Simulation summary

hexagonal Cr₂GaB [P6₃/mmc] | DFT-r2SCAN | volume per atom 11 Å3/atom
tetragonal LuP₂O₄Cl [P4/mmm] | PBEsol+D3 (remark: doubtful: it includes the strain energy of another functional's geometry) | heat of formation -1.8 eV per atom
rhombohedral ZrTe₂ (zirconium ditelluride) [R3̄m] | HSE06+D3(BJ) | volume per atom 29 Å3/atom
Y3InS6 [R3] | MACE-MPA-0 (machine-learned potential) | elastic constant C44 24.98 GPa | Poisson's ratio from the Hill-averaged bulk and shear moduli 0.346 | longitudinal wave velocity of the polycrystalline aggregate 5.038 km s⁻¹ | isotropic aggregate V_S 2.445 km s⁻¹ | elastic Debye temperature θ_D 280.4 K